Simulation summary

[r2SCAN meta-GGA] Be2S3SeZn2 (Pm, monoclinic): harmonic average of the effective mass of holes over crystal directions = 0.522 m0
[SCAN+rVV10] Al3As2GaSb2 (P-4m2, tetragonal): harmonic average of the effective mass of holes over crystal directions = 0.180 m0